SiO2 on strained Si0.75Ge0.25(001), lattice-matched in-plane to Si, Si dangling bond (backed by two Si and one Ge, a centre of the Pb family) near the interface, 0.9 Å into the Si0.75Ge0.25 from interface 1, total charge +1, reaction: Si-H + H on an anion → bare Si + H2 by HSE06 (remark: one path at one site in one model; an end point may not be fully relaxed; this method missed its lab check) → saddle-point energy referenced to the lone neutral dangling bond, a free H2 molecule and a hole at the Si0.75Ge0.25 VBM 0.39 eV, energy of the final state with respect to the bare neutral dangling bond, a free H2 molecule and a hole at the Si0.75Ge0.25 valence band maximum 0.25 eV